Formula	Symmetry	Theory	Result
Ra$_3$PbO$_5$	P4/ncc	r2SCAN	volumetric mass density 8.43 g/cm3; energy relative to competing phases 60 meV atom⁻¹; atomisation energy per atom 4.53 eV per atom
cubic SrTcO$_3$	-	r2SCAN	volumetric mass density 6.24 g/cm3; atomisation energy per atom 5.73 eV per atom